crystal, space group, method, V/N [Å³/atom]
trigonal WSi3C4, P3m1, r2SCAN, 11.0